Computed values

[PBEsol] zincblende CSi, iron substitutional on carbon, defect charge +2, spin moment 2 μ_B, off-center Fe in a vacancy-interstitial-like configuration (remark: from a small supercell, whose images affect the defect strongly; rough, as it relaxed to another structure than r2SCAN's; that move may be an artifact of one k-point; rough, as its distortion may be an artifact of one k-point; sensitive to a small gap between the defect's levels): stretching constant k(Fe–C) for the nearest C among atoms neighboring Fe or its starting site = 7.5 eV/Å², spring constant for stretching between iron and each of the 2nd through 3rd closest carbon atoms adjacent to it or to its initial position = 6.4 eV/Å², stretching constant k(Fe–Si) for the nearest Si among atoms neighboring Fe or its starting site = 11.4 eV/Å², spring constant for stretching between iron and each of the 2nd through 3rd closest silicon atoms adjacent to it or to its initial position = 10.3 eV/Å², stretching constant k(Fe–Si) for the 4th–5th nearest Si among atoms neighboring Fe or its starting site = 4.2 eV/Å², Fe–Si stretching force constant for the 6th nearest Si among the neighbors of Fe and of its initial site = 2.7 eV/Å²